Computed values

TaAu3 (Pmmn, No. 59)
functional: r²SCAN
Vzz(Ta): -4.82 ×10²¹ V/m²
EFG asymmetry parameter η at the Ta site: 0.12
Ta quadrupolar coupling constant CQ (absolute value): 369 MHz
maximum tantalum nuclear quadrupole resonance (NQR) frequency: 79.0 MHz

CeCoOs (Imma)
functional: r²SCAN
Vzz(Os): -23.9 ×10²¹ V/m²
EFG asymmetry parameter η at the Os site: 0.40

Y3Pt (Cmcm, No. 63)
functional: r²SCAN
Vzz(Pt): 35.4 ×10²¹ V/m²
EFG asymmetry parameter η at the Pt site: 0.13

LaPtAu (C2/m)
functional: r²SCAN
Vzz(Au): 10.4 ×10²¹ V/m²
EFG asymmetry parameter η at the Au site: 0.46
Au quadrupolar coupling constant CQ (absolute value): 138 MHz
maximum gold nuclear quadrupole resonance (NQR) frequency: 71.5 MHz

Zr3PtC (Imma, No. 74)
functional: r²SCAN
Vzz(Pt): -10.7 ×10²¹ V/m²
EFG asymmetry parameter η at the Pt site: 0.18

TaV2Au2 (I4/mmm, No. 139)
functional: r²SCAN
Vzz(Au): -11.0 ×10²¹ V/m²
EFG asymmetry parameter η at the Au site: 0.06
Au quadrupolar coupling constant CQ (absolute value): 145 MHz
maximum gold nuclear quadrupole resonance (NQR) frequency: 72.8 MHz

V3AuN (Imma, No. 74)
functional: r²SCAN
Vzz(Au): -11.8 ×10²¹ V/m²
EFG asymmetry parameter η at the Au site: 0.16
Au quadrupolar coupling constant CQ (absolute value): 156 MHz
maximum gold nuclear quadrupole resonance (NQR) frequency: 78.5 MHz

CaAuZn2Ga (Imm2)
functional: r²SCAN
Vzz(Au): -10.5 ×10²¹ V/m²
EFG asymmetry parameter η at the Au site: 0.71

Y2ZnGe2 (C2/m, No. 12)
functional: r²SCAN
Vzz(Zn): 2.12 ×10²¹ V/m²
Zn quadrupolar coupling constant CQ (absolute value): 6.26 MHz
maximum zinc nuclear quadrupole resonance (NQR) frequency: 1.75 MHz

La2AuGa3Al4 (P-4m2, No. 115)
functional: r²SCAN
Vzz(Au): -21.2 ×10²¹ V/m²
EFG asymmetry parameter η at the Au site: 0.00

Rb2Na2HgAs2 (R-3m)
functional: r2SCAN+rVV10
Vzz(Hg): -69.3 ×10²¹ V/m²
EFG asymmetry parameter η at the Hg site: 0.00
Hg quadrupolar coupling constant CQ (absolute value): 649 MHz
maximum mercury nuclear quadrupole resonance (NQR) frequency: 324 MHz

La2Ni15Au2 (R-3m)
functional: r²SCAN
Vzz(Au): 15.8 ×10²¹ V/m²
EFG asymmetry parameter η at the Au site: 0.00

V2AuSn (I4/mmm, No. 139)
functional: r²SCAN
Vzz(Au): -23.0 ×10²¹ V/m²
EFG asymmetry parameter η at the Au site: 0.00

Pt2Cu3Au3 (Immm, No. 71)
functional: r²SCAN
Vzz(Pt): 3.80 ×10²¹ V/m²
EFG asymmetry parameter η at the Pt site: 0.04

HgAl2GeI8 (C2/m)
functional: r2SCAN+rVV10
Vzz(Hg): 3.99 ×10²¹ V/m²
EFG asymmetry parameter η at the Hg site: 0.69
Hg quadrupolar coupling constant CQ (absolute value): 37.3 MHz
maximum mercury nuclear quadrupole resonance (NQR) frequency: 20.1 MHz

LiBaAuSe2 (Cmme, No. 67)
functional: r2SCAN+rVV10
Vzz(Au): -42.4 ×10²¹ V/m²
EFG asymmetry parameter η at the Au site: 0.75
Au quadrupolar coupling constant CQ (absolute value): 561 MHz
maximum gold nuclear quadrupole resonance (NQR) frequency: 306 MHz

Zr6IrAs2 (P-62m, No. 189)
functional: r²SCAN
Vzz(Ir): 41.7 ×10²¹ V/m²
EFG asymmetry parameter η at the Ir site: 0.00
Ir quadrupolar coupling constant CQ (absolute value): 823 MHz
maximum iridium nuclear quadrupole resonance (NQR) frequency: 412 MHz

MgHgPtO4 (Imma)
functional: r²SCAN
Vzz(Hg): -28.3 ×10²¹ V/m²
EFG asymmetry parameter η at the Hg site: 0.31

Na2HgCdF6 (P21/c)
functional: r²SCAN
Vzz(Hg): 15.9 ×10²¹ V/m²
EFG asymmetry parameter η at the Hg site: 0.85

YScIr (C2/m, No. 12)
functional: r²SCAN
Vzz(Ir): 9.52 ×10²¹ V/m²
EFG asymmetry parameter η at the Ir site: 0.56
Ir quadrupolar coupling constant CQ (absolute value): 188 MHz
maximum iridium nuclear quadrupole resonance (NQR) frequency: 98.8 MHz

Y5IrIn4 (P4/mmm, No. 123)
functional: r²SCAN
Vzz(Ir): 6.98 ×10²¹ V/m²
EFG asymmetry parameter η at the Ir site: 0.00
Ir quadrupolar coupling constant CQ (absolute value): 138 MHz
maximum iridium nuclear quadrupole resonance (NQR) frequency: 68.8 MHz

Cu9Au2Zn (P4/mmm)
functional: r²SCAN
Vzz(Au): -0.15 ×10²¹ V/m²
EFG asymmetry parameter η at the Au site: 0.00
Au quadrupolar coupling constant CQ (absolute value): 1.95 MHz
maximum gold nuclear quadrupole resonance (NQR) frequency: 0.976 MHz

AuCl (I41/amd, No. 141)
functional: r2SCAN+rVV10
Vzz(Au): -31.4 ×10²¹ V/m²
EFG asymmetry parameter η at the Au site: 0.07
Au quadrupolar coupling constant CQ (absolute value): 416 MHz
maximum gold nuclear quadrupole resonance (NQR) frequency: 208 MHz

Sc2HfIr (Cmcm, No. 63)
functional: r²SCAN
Vzz(Ir): 33.4 ×10²¹ V/m²
EFG asymmetry parameter η at the Ir site: 0.19
Ir quadrupolar coupling constant CQ (absolute value): 660 MHz
maximum iridium nuclear quadrupole resonance (NQR) frequency: 332 MHz

NbV2Pt (P42/mmc, No. 131)
functional: r²SCAN
Vzz(Pt): 2.16 ×10²¹ V/m²
EFG asymmetry parameter η at the Pt site: 0.88

Na5AuO3 (C2/m, No. 12)
functional: r²SCAN
Vzz(Au): -55.7 ×10²¹ V/m²
EFG asymmetry parameter η at the Au site: 0.09
Au quadrupolar coupling constant CQ (absolute value): 736 MHz
maximum gold nuclear quadrupole resonance (NQR) frequency: 369 MHz

Ba8InSn2 (C2/m)
functional: r²SCAN
Vzz(In): 3.39 ×10²¹ V/m²
EFG asymmetry parameter η at the In site: 0.42
In quadrupolar coupling constant CQ (absolute value): 63.2 MHz
maximum indium nuclear quadrupole resonance (NQR) frequency: 10.4 MHz
Vzz(Sn): -3.96 ×10²¹ V/m²
EFG asymmetry parameter η at the Sn site: 0.60

BiGaO4 (Cmmm)
functional: r²SCAN
Vzz(Bi): 20.4 ×10²¹ V/m²

Sr2IrPt3Ge4 (P-4m2, No. 115)
functional: r²SCAN
Vzz(Ir): -5.17 ×10²¹ V/m²
EFG asymmetry parameter η at the Ir site: 0.00

Y5Ir2Pb (I4/mcm, No. 140)
functional: r²SCAN
Vzz(Ir): -12.4 ×10²¹ V/m²
EFG asymmetry parameter η at the Ir site: 0.37
Ir quadrupolar coupling constant CQ (absolute value): 244 MHz
maximum iridium nuclear quadrupole resonance (NQR) frequency: 125 MHz
Vzz(Pb): -7.12 ×10²¹ V/m²
EFG asymmetry parameter η at the Pb site: 0.00

La4Rh2Au (I-42d, No. 122)
functional: r²SCAN
Vzz(Au): -20.6 ×10²¹ V/m²
EFG asymmetry parameter η at the Au site: 0.00
Au quadrupolar coupling constant CQ (absolute value): 272 MHz
maximum gold nuclear quadrupole resonance (NQR) frequency: 136 MHz

Mg2AuSn (P4/mmm, No. 123)
functional: r²SCAN
Vzz(Au): 9.68 ×10²¹ V/m²
EFG asymmetry parameter η at the Au site: 0.00